[r2SCAN+U] Ca1 O7 V2 Zr1 in C2, no. 5: effective hole mass along a direction 19° from the a axis = 3.3 m_0, hole effective mass at 19° from the normal to the ab plane = 6.4 m_0, effective mass of holes in the b direction = 7.2 m_0
[r2SCAN+U+rVV10] Na3VCl6 in C2: effective mass of holes in the b direction = 4.8 m_0, effective hole mass along a direction 10° from the a axis = 5.2 m_0, hole effective mass at 10° from the normal to the ab plane = 17 m_0
[r2SCAN+U+rVV10] Cl2 Fe1 In1 O2 in Pmm2, no. 25: hole effective mass along a = 1.9 m_0, effective mass of holes in the b direction = 6.3 m_0, effective hole mass along the crystallographic c axis = 9.0 m_0
[r2SCAN] Cs3 H8 Tc1 in I4̄2m, no. 121: in-plane (ab) hole effective mass = 20 m_0, effective hole mass along the crystallographic c axis = 12 m_0